Calculated properties

When Fe_Zn in STe4Zn5 (space group #44) (site 2a: 0 0 0) is calculated with r²SCAN+rVV10 with HSE06 band edges, the number of unpaired electrons per defect of charge +1 is 5, the number of unpaired electrons per defect of charge 0 is 4 and the number of unpaired electrons per defect of charge -1 is 3.